MS1 predicts that Ca2 Ge3 Pd4 Sn1 (P4̄m2, no. 115) has an electronic DOS in a window of about ±0.4 eV centered on the Fermi energy of 0.472 states/eV per atom. HISS gives Al3 Ni1 Pt1 Ru1 (P4mm, no. 99) an electronic DOS in a window of about ±0.2 eV centered on the Fermi energy of 0.199 states/eV per atom. r²SCAN predicts that the (001) Cu1 Ni1 Zr2 surface (P2₁/m, no. 11) (17.8 Å thick layer) has a surface energy σ of 2.09 J/m^2. HISS predicts that the (101̄0) Cu4 Ge2 Ti3 surface (P6̄2m, no. 189) (21.2 Å thick layer) has a work function Φ of 3.63 eV. PBEsol+DMFT predicts that Ba3 Nb1 O9 Ti2 (P3̄m1, no. 164) has a largest screened d-shell local moment in the paramagnetic phase of 0.126 μ_B and a highest instantaneous on-site magnetic moment of the d electrons of 1.416 μ_B. r2SCAN+D3(BJ) gives a sheet of Hf4ZrSe10 (C2/m) (2 layers) an ionization potential (IP) of 5.89 eV. HSE gives Ta substituting for V in Cu3V2O8 (P21/c) (1 in 4) (remark: not the ground state; doubtful: it includes the strain energy of another functional's geometry) a ΔE_sub of -1.09 eV. r²SCAN gives neutral Pt on the Zr site (PtZr) in Pt3 Ti2 Zr3 (P6₃/mcm, no. 193) (supercell of 32 atoms) an average displacement of first-nearest-neighbor atoms away from the defect site of 0.068 Å and a maximum host-atom displacement of 0.169 Å. vdW-DF-cx predicts that Re replacing Mn (ReMn) in Cu4 Mn1 Pd1 (F4̄3m, no. 216) (1 out of 4) (remark: doubtful: it includes the strain energy of another functional's geometry) has a ΔE_sub of 1.21 eV. HSE03 gives a neutral vacancy on the N sublattice (VN) in Ag1 Ba2 Ir1 N1 (P4/mmm, no. 123) (supercell of 30 atoms) an electronic DOS in a window of about ±0.4 eV centered on the Fermi energy of 0.407 states/eV per atom. LDA predicts that Ag3 Ge1 S4 (Pmn2₁, no. 31) has an electronic DOS in a window of about ±0.4 eV centered on the Fermi energy of 0.593 states/eV per atom. GAM gives the (010) Li1 Na1 Te1 surface (Pnma, no. 62) (4.6 Å thick layer) an electron affinity (EA) of 2.36 eV.